GGA-PBE predicts that a neutral Mn-on-Cd antisite in CdMnSe2 in C2/m (32-atom cell) has a total magnetic moment per cell of 5 μB and a maximum spin magnetic moment on a single atom of 4.614 μB.

rVV10 gives N incorporated on the O sublattice (site 2 of 4) in NiO8ICl in R3, no. 146 (1 in 24) a total magnetic moment per cell of 5 μB and a maximum spin magnetic moment on a single atom of 1.501 μB.

r²SCAN gives a neutral P vacancy in Al2PSb in R3m (28-atom cell) (remark: doubtful) a total magnetic moment per cell of 0.250 μB and a maximum spin magnetic moment on a single atom of 0.016 μB.

GGA-PBEsol predicts that the neutral Ti self-interstitial in titanium orthosilicate in F-43m, no. 216 (24-atom cell) has a total magnetic moment per cell of 2 μB and a maximum spin magnetic moment on a single atom of 1.273 μB.